DFT results

HSE06 on r2SCAN geometries gives an O atom (bonded to 2 In and 1 Ga; to 2 In, 1 Ga and 1 Zn without the defect; 3.16 Å from the defect) at an O vacancy holding two H (charge +2; as one H on metal and a hydroxyl; the missing O was bonded to 1 In and 3 Zn; nearest metals Zn at 1.9 Å, In at 1.9 Å, Zn at 2.0 Å, Zn at 3.1 Å and Zn at 3.2 Å) in low-density amorphous InGaZnO4 (4.75 g/cm³) (remark: such values missed their lab check; a learned potential made the glass) a C_Q(¹⁷O) of 5.15 MHz.